Calculated properties

| Crystal | Symmetry | Functional | Frequency of the lowest Γ-point optical mode (negative values denote imaginary frequencies) [cm-1] |
|---|---|---|---|
| nickel digermanide (NiGe$_2$) | Fm-3m | MACE-MPA-0 (machine-learned potential) | 168.8 |
| Nb$_4$Mo$_3$Cr | P4/mmm | MACE-MPA-0 (machine-learned potential) | 55.37 |
| Hf$_2$ZnIn | P4/mmm | PET-OMAD-S (machine-learned potential) | 81.95 |
| HfPd$_4$Al$_3$ | R-3m | PET-OMAD-S (machine-learned potential) | 75.70 |